At the r²SCAN level, a (001)-oriented surface of Pt4YGe [Pmma, orthorhombic] (t_film = 6.8 Å) (remark: doubtful) shows a density of states within about 0.2 eV of the Fermi level of 0.422 states/eV per atom.